At the r2SCAN meta-GGA level, CaBi₂RhO₆(10-1) surface [No. 14] (terminated by 2 O, with O beneath) shows a work function Φ of 4.80 eV.
At the DD-RSH-CAM level, F_Te in Ag₂CdGeTe₃Se [No. 8] (site 4b at 0.12 0.23 0.73) (remark: further charges may be stable) shows an ε(+/−) − E_v of 0.77 eV and an E_c − ε(+/−) of 0.01 eV.
According to r2SCAN meta-GGA, LiCa₂Si₃(110) surface [No. 58] (Ca-terminated, with Si and Li beneath) has a work function Φ of 3.39 eV.
According to r2SCAN with HSE06 band edges, Gd_Mg in MgAl₂TiO₆ [No. 146] (remark: further charges may be stable) has a ZPL energy for hole capture by the 0 charge state of 4.07 eV, a d_FC (hole capture, initial charge state 0) of 0.96 eV, an average vibrational quantum for hole capture by a center of charge 0 of 80 meV, a lower limit of the Huang-Rhys parameter for hole capture at q = 0 of 12.0, a classical barrier for nonradiative hole capture in charge state 0 of 2.53 eV and a luminescence band maximum for radiative capture of a hole by the defect with charge 0 of 3.11 eV.
At the r2SCAN+rVV10 level, CrAsTe4 [P2/m] shows an exfoliation energy normalised by in-plane area of 23.8 meV Å⁻², a per-atom exfoliation energy of 111 meV atom⁻¹, an interlayer binding energy without relaxation of the isolated layer of 32.3 meV Å⁻², a density of states D(E_F) of the free-standing layer of 0.33 per eV per atom and a work function of the layer of 5.25 eV.
According to r2SCAN meta-GGA, LaAgW₂O₈(010) surface [No. 12] (La-terminated, with 2 O and W beneath) has an outward displacement of the outermost La atoms relative to the slab centre of -0.57 Å.
According to r2SCAN+rVV10, In₂BrCl [No. 38] has an atomic volume of 29.7 Å3/atom.
At the r2SCAN+rVV10 level, a small electron polaron in Bi₂Se₃ [No. 12] (remark: no self-trapped carrier was found) shows a self-trapping energy of 0.00 eV.
According to r2SCAN meta-GGA, Nb₂NiAl₃(10-11) surface [No. 194] (terminated by a half layer of Ni, with 2 Al beneath) has a γ_surf of 2.51 J/m².
According to r2SCAN meta-GGA, the (001) surface of FeNiP6 [C2/m] (ending in P over 2 P and, on the other side, ending in 2 P over Ni2P2) has an averaged surface energy E_surf of 1.55 J/m² and a mean surface stress (f_xx + f_yy)/2 (tension positive) of -0.5 N/m.
At the r2SCAN meta-GGA level, a dilute solid solution of gold in Cu₃Sn [No. 194] (remark: it replaces Sn) shows a dissolution energy at saturation of 0.11 eV and a solute-induced volume change of -4.1 Å³ per solute atom.
At the HSE06 hybrid DFT level, Ga_Si in α-quartz SiO₂ [No. 154] shows an ε(+/0) − E_v of 0.15 eV, an E_c − ε(+/0) of 7.63 eV, an ε(0/−) − E_v of 1.38 eV and an E_c − ε(0/−) of 6.40 eV.